Q: What does DFT-r2SCAN give for SnZn4Te5 (Imm2)?
A: The electron effective mass is 0.71 m_e.

Task: estimate the BEEF-vdW result for InAlS3 (Cmc21).
Answer: formation energy -0.89 eV/atom